DFT results

Task: estimate the r2SCAN+rVV10 result for CaAl2(CO3)2(OH)4·4H2O (space group P-1, #2).
Answer: elastic constant (C11) 172 GPa, elastic constant (C12) 19.7 GPa, elastic constant (C13) 39.9 GPa, elastic constant (C22) 57.3 GPa, elastic constant (C23) 44.6 GPa and elastic constant (C33) 134 GPa

Task: estimate the DFT-r2SCAN result for CaYAgGe (space group F-43m, #216).
Answer: interband ε2 (0.5 eV) 21, interband ε2 (0.75 eV) 15, interband ε2 (1 eV) 15, interband ε2 (1.25 eV) 18, interband ε2 (1.5 eV) 21 and interband ε2 (2 eV) 13

Task: estimate the DFT-r2SCAN result for MgFe2RuC (space group P4/mmm).
Answer: permittivity at 633 nm (ε1) 5.0 and permittivity at 633 nm (ε2) 16

Q: What does DFT-r2SCAN give for Cs3KZn2Sn2 (space group Pm, #6)?
A: The volume is 42 Å³/atom.

Q: What does r2SCAN shifted to the HSE06 gap with spin–orbit coupling give for YBiCl6 (space group C2)?
A: The onset of direct absorption at 1 per μm is 3.95 eV, the computed onset above band gap is 0.07 eV, the onset of direct absorption at 10 per μm is 3.95 eV, the direct absorption at 589 nm is 0.00 per μm and the efficiency of an ideal solar cell 0.5 μm thick by direct absorption is 0.0 %.

Task: estimate the DFT-r2SCAN result for Sc2AsTe (space group P63/mmc, #194).
Answer: states at the Fermi level per eV per atom of its element (Sc 3d) 0.97, states at the Fermi level per eV per atom of its element (As 4s) 0.002, states at the Fermi level per eV per atom of its element (As 4p) 0.040, states at the Fermi level per eV per atom of its element (Te 5s) 0.003 and states at the Fermi level per eV per atom of its element (Te 5p) 0.052

Q: What does DFT-r2SCAN give for GdTi6Sn4 (space group R-3m, #166)?
A: The net magnetic moment is 0.0 μB/atom.

Task: estimate the DFT-r2SCAN result for EuRu2P2 (space group I4/mmm, #139).
Answer: magnetisation 0.92 T and spin polarisation at Fermi level 34 %